{"formula": "LaYO3", "sg": "R-3c", "xc": "GGA-PBEsol", "lowest ω_opt(Γ) (< 0 if imaginary) [cm-1]": -131.9, "orientationally averaged electronic relative permittivity ε_r,∞": 4.651, "zero-frequency electronic refractive index (directional average)": 2.157, "double refraction (n_e − n_o)": -0.141}